Cd3ZnS3Te (space group Pm) was studied in GLLB-SC, where its computed smallest direct gap equals 1.628 eV.

Ag₂AuZr (space group I4̄m2) was studied in HSE12s, where its density of states within about 0.2 eV of the Fermi level equals 0.537 states/eV per atom and its mean Fermi velocity equals 4.877 10⁵ m/s.

Within DFT-PBEsol, CoHf₂ (space group P3̄m1) is found to have a lowest optical phonon at the zone centre (negative if imaginary) of -91.01 cm⁻¹.

Within AM05, GaInTe (space group P3m1) (+2% uniaxial strain parallel to [0001]) is found to have a density of states within about 0.2 eV of the Fermi level of 0.332 states/eV per atom and a mean Fermi velocity of 8.413 10⁵ m/s.

Zn₃CdS₃Te (space group Cm) (+3% uniaxial strain parallel to [100]) was studied in WC, where its volume equals 23.1 Å³ per atom.

Within DFT-PBEsol, Rh2Zn4GeSi (space group P-6m2) is found to have a resistivity at 300 K of 18.6 μΩ cm.

Y₆As₂PSb₃ (space group C2/m) was studied in DFT-HSE06, where its volume equals 26.7 Å³ per atom.

Within DFT-r2SCAN, Ga₂InY₃La₃Ge₃ (space group C2) is found to have a volume of 26.3 Å³ per atom.

Within DFT (LDA), In₃NPSb (space group P3m1) is found to have a volume of 24.0 Å³ per atom.

Within DFT-PBEsol, Ir₃Nb₂ (space group Immm) is found to have an energy of formation of -0.47 eV per atom.

Within PET-MAD-S 1.6 (machine-learned potential), Ca3STe2 (space group I4/mmm) is found to have a lowest optical phonon at the zone centre (negative if imaginary) of 55.33 cm⁻¹.

Tl₂CsI₃ (space group P3̄m1) was studied in WC, where its hole mass (harmonic mean over directions) equals 0.980 m_e, its shear modulus (Hill average) equals 6.07 GPa, its Young's modulus (Hill average) equals 16.06 GPa, its elastic constant C11 equals 22.94 GPa and its elastic constant C12 equals 8.27 GPa.

Within DFT-PBEsol, AuPtZr₂ (space group P4/mmm) is found to have a volume of 18.3 Å³ per atom.

Zn₃CaTe₄ (space group P4̄m2) was studied in DFT (LDA), where its mean electron mass equals 0.12 electron masses.

Al₃NiPd₂ (space group P4/mmm) was studied in optB88-vdW, where its density of states within about 0.2 eV of the Fermi level equals 0.362 states/eV per atom.

VTi3 (space group Fm-3m) was studied in DFT (LDA), where its volume equals 14.9 Å³ per atom.